Simulation summary

Within r2SCAN meta-GGA, MoGe [P2_13, #198] is found to have a density of states within about 0.2 eV of the Fermi level of 0.700 states/eV per atom.

Within HSE06 hybrid DFT, lutetium niobate (LuNbO4) [I4_1/amd, #141] (on the lattice of DyNbO4) is found to have a calculated smallest direct gap of 5.609 eV.

Within SevenNet-l3i5 (machine-learned potential), SnSi7C8 [P3m1] (+3% uniaxial strain along [11-20]) is found to have an energy relative to the unstrained cell of 9.454 meV/atom and a uniaxial stress, positive in tension of 9.053 GPa.

Within DFT (PBEsol), FeCo2Sn3 [Cmmm, #65] (+0.5% uniaxial strain along [100]) is found to have a lattice constant a of 5.279 Å, a lattice constant b of 8.944 Å, a lattice constant c of 4.231 Å, a density of 8.809 g/cm³, a mean distance to the nearest neighbour of 2.597 Å and a shortest distance from Fe to its first shell of neighbours of 2.596 Å.